| Compound | Space group | Method | Remark | Formation energy referenced to the Pmma phases of AuTe2I and AuP2I [meV per atom] |
|---|---|---|---|---|
| Au2PTe3I2 | Pm, #6 | LDA | doubtful: it includes the strain energy of another functional's geometry | 17.45 |